Crystal & Symmetry & Functional & Colour CIELAB (L*) & Colour CIELAB (a*) & Colour CIELAB (b*) & Colour CIELAB (C*) \\
\hline
NiRuGe$_2$ & Pmc2$_1$ & DFT-r2SCAN & 75 & 0.00 & 2 & 2 \\